monoclinic hafnium oxide (P21/c, no. 14), W-S pair (W_Hf–S_O)
functional: r2SCAN
remark: S_O–W_Hf(+8) may not be converged; the host may rearrange around S_O–W_Hf(+8); a level of S_O–W_Hf may be missing
metastable trap level Et − Ev (+7/+8): 0.37 eV